Computed values

Task: estimate the MS2 result for the (10-10) surface of LiC6 in No. 191 (7.5 Å film).
Answer: N(E) within ~0.2 eV of EF 0.256 states/eV per atom

Q: What does DFT-PBEsol give for the (10-10) surface of Ni6Ge2P in No. 189 (5.3 Å film)?
A: The N(E) within ~0.2 eV of EF is 0.568 states/eV per atom.